* 2H-MoTe2 in P63/mmc, Sb on Mo's site: DFT-HSE06 d_min(Sb–Te), q = +1 2.79 Å, Sb dopant offset from the lattice site at q = +1 0.82 Å, d_min(Sb–Te), q = 0 2.78 Å, Sb dopant offset from the lattice site at q = 0 0.79 Å, d_min(Sb–Te), q = -1 2.82 Å, Sb dopant offset from the lattice site at q = -1 0.50 Å